Calculated properties

Calculations on the O(i)–O(i) complex in C-type Y2O3 (lowest-energy structure taken separately for each charge) with DD-r²SCAN (remark: the pair may not be bound; the supercell may bias an open shell's anisotropy; not checked against measurements) yield a lowest (most negative or least positive) strain derivative of the formation energy among defect orientations, (001) biaxial tension, charge state +2, Fermi level at the valence band maximum of -215 meV/%, a maximum dE_f/dε over defect orientations for biaxial tensile strain in the (001) plane, q = +2, E_F at the VBM of -155 meV/%, a dE_f/dε for uniaxial stress ∥ [110] (ε > 0 in tension, q = +2, E_F = E_VBM, min. over orientations) of -152 meV/% and a maximum strain derivative of the defect formation energy over orientations, uniaxial tension along [110], charge state +2, Fermi level at the VBM of -20 meV/%.

With HSE06, we obtain for an Ir(Zr) center in baddeleyite (ZrO2) (lowest-energy structure taken separately for each charge) (remark: the spin is unsure; the supercell may bias an open shell's anisotropy; not checked against measurements) a gradient of formation energy against tensile biaxial strain, (001) plane, charge +1, p-type limit (E_F at VBM) of 160 meV/% and a strain derivative of the defect formation energy under uniaxial tension along [100], charge state +1, Fermi level at the VBM of 45 meV/%.

With HSE06, we obtain for Si on N's site in beta-Si3N4 (space group P63/m) (in its lowest form at each charge) (remark: the supercell may bias an open shell's anisotropy; not checked against measurements) a gradient of formation energy against tensile biaxial strain, (001) plane, charge +2, p-type limit (E_F at VBM) of -630 meV/%, a dE_f/dε for uniaxial stress ∥ [100] (ε > 0 in tension, q = +2, E_F = E_VBM, min. over orientations) of -231 meV/% and a maximum strain derivative of the defect formation energy over orientations, uniaxial tension along [100], charge state +2, Fermi level at the VBM of -145 meV/%.

With HSE06, we obtain for the V(O)–V(O) complex in monoclinic HfO2 (space group P2_1/c, no. 14) (lowest-energy structure taken separately for each charge) (remark: the pair may not be bound; the supercell may bias an open shell's anisotropy; not checked against measurements) a gradient of formation energy against tensile biaxial strain, (001) plane, charge +3, p-type limit (E_F at VBM) of 69 meV/% and a strain derivative of the defect formation energy under uniaxial tension along [100], charge state +3, Fermi level at the VBM of 91 meV/%.

With r2SCAN, we obtain for Nb on Ga's site in beta-Ga2O3 (space group C2/m) (in its lowest form at each charge) (remark: the supercell may bias an open shell's anisotropy; not checked against measurements) a gradient of formation energy against tensile biaxial strain, (001) plane, charge +1, p-type limit (E_F at VBM) of -113 meV/% and a strain derivative of the defect formation energy under uniaxial tension along [100], charge state +1, Fermi level at the VBM of 0 meV/%.

Calculations on Ge on Ti's site in anatase TiO2 (space group I41/amd) (in its lowest form at each charge) with DD-r²SCAN (remark: the supercell may bias an open shell's anisotropy; not checked against measurements) yield a gradient of formation energy against tensile biaxial strain, (001) plane, charge +1, p-type limit (E_F at VBM) of 43 meV/%, a dE_f/dε for uniaxial stress ∥ [100] (ε > 0 in tension, q = +1, E_F = E_VBM, min. over orientations) of -1 meV/% and a maximum strain derivative of the defect formation energy over orientations, uniaxial tension along [100], charge state +1, Fermi level at the VBM of 36 meV/%.

With r2SCAN, we obtain for the Hf(In)–O(i) complex in ZnGaInO4 (space group P2/m, no. 10) (no cation disorder, lowest-energy defect geometry at each charge) (remark: the supercell may bias an open shell's anisotropy; not checked against measurements) a gradient of formation energy against tensile biaxial strain, (001) plane, charge +2, p-type limit (E_F at VBM) of 118 meV/% and a strain derivative of the defect formation energy under uniaxial tension along [100], charge state +2, Fermi level at the VBM of -15 meV/%.

Calculations on a W(Hf) center in ZrHfO4 (space group Pc, no. 7) (chemically ordered alloy, most stable configuration at every charge state) with HSE06 (remark: the supercell may bias an open shell's anisotropy; not checked against measurements) yield a gradient of formation energy against tensile biaxial strain, (001) plane, charge +1, p-type limit (E_F at VBM) of 82 meV/% and a strain derivative of the defect formation energy under uniaxial tension along [100], charge state +1, Fermi level at the VBM of 2 meV/%.

With HSE06, we obtain for the O(i)–O(i) complex in α-Al2O3 (lowest-energy structure taken separately for each charge) (remark: the supercell may bias an open shell's anisotropy; not checked against measurements) a gradient of formation energy against tensile biaxial strain, (001) plane, charge +1, p-type limit (E_F at VBM) of -476 meV/%, a dE_f/dε for uniaxial stress ∥ [100] (ε > 0 in tension, q = +1, E_F = E_VBM, min. over orientations) of -229 meV/% and a maximum strain derivative of the defect formation energy over orientations, uniaxial tension along [100], charge state +1, Fermi level at the VBM of -103 meV/%.

With DD-r²SCAN, we obtain for a Ga(Sn) center in rutile SnO2 (space group P4_2/mnm, no. 136) (lowest-energy structure taken separately for each charge) (remark: the supercell may bias an open shell's anisotropy; not checked against measurements) a slope of the defect formation energy versus biaxial strain in the (001) plane (tensile positive) for charge state 0 of 29 meV/% and a slope of defect formation energy vs. axial tensile strain, uniaxial stress in the [100] direction, q = 0 of 6 meV/%.

Calculations on a Ru(Ge) center in tetragonal GeO2 (lowest-energy structure taken separately for each charge) with r2SCAN (remark: the supercell may bias an open shell's anisotropy; not checked against measurements) yield a slope of the defect formation energy versus biaxial strain in the (001) plane (tensile positive) for charge state 0 of -33 meV/% and a slope of defect formation energy vs. axial tensile strain, uniaxial stress in the [100] direction, q = 0 of -9 meV/%.

With DD-r²SCAN, we obtain for the O(N)–V(N) complex in sinoite (Si2N2O) (lowest-energy structure taken separately for each charge) (remark: the supercell may bias an open shell's anisotropy; not checked against measurements) a gradient of formation energy against tensile biaxial strain, (001) plane, charge -1, p-type limit (E_F at VBM) of -150 meV/% and a strain derivative of the defect formation energy under uniaxial tension along [100], charge state -1, Fermi level at the VBM of 7 meV/%.

With HSE06, we obtain for a Ti(Hf) center in HfSiO4 (space group I4_1/amd, no. 141) (lowest-energy structure taken separately for each charge) (remark: the supercell may bias an open shell's anisotropy; not checked against measurements) a gradient of formation energy against tensile biaxial strain, (001) plane, charge -2, p-type limit (E_F at VBM) of -96 meV/%, a dE_f/dε for uniaxial stress ∥ [100] (ε > 0 in tension, q = -2, E_F = E_VBM, min. over orientations) of -62 meV/% and a maximum strain derivative of the defect formation energy over orientations, uniaxial tension along [100], charge state -2, Fermi level at the VBM of -29 meV/%.

With DD-r²SCAN, we obtain for Cr on Si's site in alpha-quartz SiO2 (space group P3221) (in its lowest form at each charge) (remark: the supercell may bias an open shell's anisotropy; not checked against measurements) a gradient of formation energy against tensile biaxial strain, (001) plane, charge -1, p-type limit (E_F at VBM) of -88 meV/%, a dE_f/dε for uniaxial stress ∥ [100] (ε > 0 in tension, q = -1, E_F = E_VBM, min. over orientations) of -56 meV/% and a maximum strain derivative of the defect formation energy over orientations, uniaxial tension along [100], charge state -1, Fermi level at the VBM of 0 meV/%.

Calculations on the F(i)–H(i) complex in bixbyite In2O3 (lowest-energy structure taken separately for each charge) with HSE06 (remark: the supercell may bias an open shell's anisotropy; not checked against measurements) yield a lowest (most negative or least positive) strain derivative of the formation energy among defect orientations, (001) biaxial tension, charge state +1, Fermi level at the valence band maximum of -197 meV/%, a maximum dE_f/dε over defect orientations for biaxial tensile strain in the (001) plane, q = +1, E_F at the VBM of -62 meV/%, a dE_f/dε for uniaxial stress ∥ [110] (ε > 0 in tension, q = +1, E_F = E_VBM, min. over orientations) of -76 meV/% and a maximum strain derivative of the defect formation energy over orientations, uniaxial tension along [110], charge state +1, Fermi level at the VBM of 7 meV/%.

With HSE06, we obtain for C on La's site in hexagonal La2O3 (space group P-3m1) (in its lowest form at each charge) (remark: the same atoms are lower as another defect; the supercell may bias an open shell's anisotropy; not checked against measurements) a gradient of formation energy against tensile biaxial strain, (001) plane, charge -3, p-type limit (E_F at VBM) of -231 meV/%, a dE_f/dε for uniaxial stress ∥ [100] (ε > 0 in tension, q = -3, E_F = E_VBM, min. over orientations) of -84 meV/% and a maximum strain derivative of the defect formation energy over orientations, uniaxial tension along [100], charge state -3, Fermi level at the VBM of -6 meV/%.